Calculated properties

r2SCAN predicts that Re incorporated on the Be sublattice (ReBe) in bromellite (beryllium monoxide) (remark: this charge state isn't settled) has a r_min(Re–O), charge state q = -2 of 1.98 angstrom and a distance of the Re atom from the lattice site, charge -2 of 0.30 angstrom.